Simulation summary

Rb (I4/mmm), (001) surface, 21.3 Å film by PBEsol -> density of states N(E) averaged over approximately E$_{F}$ ± 0.2 eV 0.972 states/eV per atom
LaCuIn2, (001) film, about 11 Å thick (on the ordered crystal's own axes), with Ga for the outermost In by HSE06 -> density of states N(E) averaged over approximately E$_{F}$ ± 0.2 eV 0.579 states/eV per atom
Zr3NbC2N2 (R-3m), (11-20) surface, 6.4 Å film by PBEsol -> density of states N(E) averaged over approximately E$_{F}$ ± 0.2 eV 0.422 states/eV per atom
L12 TiIr$_{3}$ (Pm$\bar{3}$m), (311) surface, 3.5 Å thick layer by vdW-DF-C09 -> density of states N(E) averaged over approximately E$_{F}$ ± 0.2 eV 1.355 states/eV per atom
HfNi$_{2}$B$_{2}$ (I4/mmm), (100) surface, 6.8 Å thick layer by HSE06 -> density of states N(E) averaged over approximately E$_{F}$ ± 0.2 eV 0.707 states/eV per atom
Ti$_{2}$TaAl$_{3}$ (Cmmm), (010) surface, 11.9 Å thick layer by PBEsol -> density of states N(E) averaged over approximately E$_{F}$ ± 0.2 eV 0.746 states/eV per atom
Ba$_{2}$Al (P$\bar{6}$2m) by HSE03 -> density of states N(E) averaged over approximately E$_{F}$ ± 0.2 eV 1.081 states/eV per atom
Pd4Au3Sn (I4/mmm), (100) surface, 4.2 Å film by r2SCAN (remark: doubtful) -> density of states N(E) averaged over approximately E$_{F}$ ± 0.2 eV 0.528 states/eV per atom
SrPdGa$_{2}$ (R$\bar{3}$m), (11$\bar{2}$0) surface, 8.6 Å thick layer by mBEEF -> density of states N(E) averaged over approximately E$_{F}$ ± 0.2 eV 0.668 states/eV per atom
CoPt3Cu2 (Pmm2), (110) surface, 8.7 Å film by PBEsol -> density of states N(E) averaged over approximately E$_{F}$ ± 0.2 eV 1.075 states/eV per atom, spin polarisation near the Fermi level -36.46 %, maximum local spin moment 1.966 μ_B
alpha-iron disilicide by optB88-vdW -> density of states N(E) averaged over approximately E$_{F}$ ± 0.2 eV 0.412 states/eV per atom, mean magnitude of the group velocity on the Fermi surface 2.322 10⁵ m/s
MgLaPd$_{2}$Ge$_{2}$, (10$\bar{1}$0)-oriented slab, slab thickness of about 8 Å, indexed in the ordered cell, Pd atoms nearest the surface replaced with Ni by TM -> density of states N(E) averaged over approximately E$_{F}$ ± 0.2 eV 0.541 states/eV per atom
WTiO$_{4}$ (I4$_{1}$md), (110) surface, 11.9 Å thick layer by r2SCAN -> density of states N(E) averaged over approximately E$_{F}$ ± 0.2 eV 0.448 states/eV per atom
Ti3NbFe2 (P4/mmm), (110) surface, 6.2 Å film by PBEsol -> density of states N(E) averaged over approximately E$_{F}$ ± 0.2 eV 0.806 states/eV per atom
Mg3RhCu2, (110) film, about 9 Å thick by HSEsol (remark: doubtful) -> density of states N(E) averaged over approximately E$_{F}$ ± 0.2 eV 0.508 states/eV per atom
Hf$_{3}$ZrC$_{2}$N$_{2}$ (R3m), (11$\bar{2}$0) surface, 6.5 Å thick layer by HISS -> density of states N(E) averaged over approximately E$_{F}$ ± 0.2 eV 0.379 states/eV per atom
SrLaIr$_{2}$Ge$_{4}$ (Amm2), (010) surface, 8.8 Å thick layer by HSE06 -> density of states N(E) averaged over approximately E$_{F}$ ± 0.2 eV 0.451 states/eV per atom
Hf$_{2}$TaNbGe$_{2}$ (Immm), (001) surface, 14.7 Å thick layer by PBEsol -> density of states N(E) averaged over approximately E$_{F}$ ± 0.2 eV 0.584 states/eV per atom
Ti$_{2}$Pd$_{2}$In, (100)-oriented slab, slab thickness of about 11 Å, indexed in the ordered cell, Pd atoms nearest the surface replaced with Ag by r2SCAN (remark: doubtful: the cells may be in different spin or electronic states, so their differences needn't come from the stated change) -> density of states N(E) averaged over approximately E$_{F}$ ± 0.2 eV 0.732 states/eV per atom
ZrRhGe (Pnma), (010) surface, 6.0 Å thick layer by vdW-DF2 (remark: doubtful: the cells may differ in a second way, such as a distortion that only some of them made, so their differences needn't come from the stated change) -> density of states N(E) averaged over approximately E$_{F}$ ± 0.2 eV 0.691 states/eV per atom
Ru$_{5}$Pt$_{2}$ (Immm), (010) surface, 3.8 Å thick layer by HSE06 -> density of states N(E) averaged over approximately E$_{F}$ ± 0.2 eV 0.942 states/eV per atom
Ca$_{3}$Ni$_{2}$Ga$_{4}$ (C2/m) by mBEEF -> density of states N(E) averaged over approximately E$_{F}$ ± 0.2 eV 0.514 states/eV per atom
CePdP (P6$_{3}$/mmc) by PBEsol (remark: doubtful) -> density of states N(E) averaged over approximately E$_{F}$ ± 0.2 eV 2.697 states/eV per atom
Y3Te2Se (I4/mmm) by TASK -> density of states N(E) averaged over approximately E$_{F}$ ± 0.2 eV 0.442 states/eV per atom
WPt$_{12}$ (Im$\bar{3}$), (001) surface, 11.1 Å thick layer by r2SCAN+D3(BJ) -> density of states N(E) averaged over approximately E$_{F}$ ± 0.2 eV 1.137 states/eV per atom
La2Pd6Al (P-3m1), (10-10) surface, 9.9 Å film by HSE12s -> density of states N(E) averaged over approximately E$_{F}$ ± 0.2 eV 0.366 states/eV per atom
YRuSi (P4/nmm), (100) surface, 18.7 Å film by r2SCAN -> density of states N(E) averaged over approximately E$_{F}$ ± 0.2 eV 0.698 states/eV per atom
indium(I) selenide (P$\bar{3}$m1), (10$\bar{1}$1) surface, 8.9 Å thick layer by r2SCAN+rVV10 -> density of states N(E) averaged over approximately E$_{F}$ ± 0.2 eV 0.349 states/eV per atom
Co2PtNi8 (C2/m), (001) surface, 5.4 Å film by PBEsol+SOC -> density of states N(E) averaged over approximately E$_{F}$ ± 0.2 eV 1.505 states/eV per atom, maximum local spin moment 1.974 μ_B, largest orbital moment magnitude on any atom 0.121 μ_B
TaSn$_{2}$SSe$_{5}$ (Cm), nanosheet, 1 monolayer by r2SCAN+D3(BJ)-ATM -> density of states N(E) averaged over approximately E$_{F}$ ± 0.2 eV 0.176 states/eV per atom
Sc$_{4}$ZrPd$_{5}$ (P4/mmm), (110) surface, 9.1 Å thick layer by HSE06 -> density of states N(E) averaged over approximately E$_{F}$ ± 0.2 eV 0.530 states/eV per atom
cobalt(II) telluride (P4/nmm), nanosheet, 1 monolayer by TASK -> density of states N(E) averaged over approximately E$_{F}$ ± 0.2 eV 1.175 states/eV per atom